At the DFT (PBEsol) level, a (0001) film of CuPt₂ (approximately 13 Å thick, with Ni on the outermost Pt sites) shows a net magnetic moment μ of 0.21 μ_B/atom. At the GAM level, Cd substituting for Sc in AgScRb₂F₆ [R3̄] (site fraction 1/4) shows a total spin magnetic moment of the cell of 0.998 μ_B and a highest spin moment of any atom of 0.207 μ_B. According to DFT (PBEsol), Cs2Rh2SeS3 [Cm] has a B0 of 67 GPa. At the r²SCAN+SOC level, the (101̄0) face of Mo₃V₃Sb₂ [R32] (4.1 Å slab) shows a mean density of states in a window of roughly ±0.2 eV centred on EF of 0.760 states/eV per atom.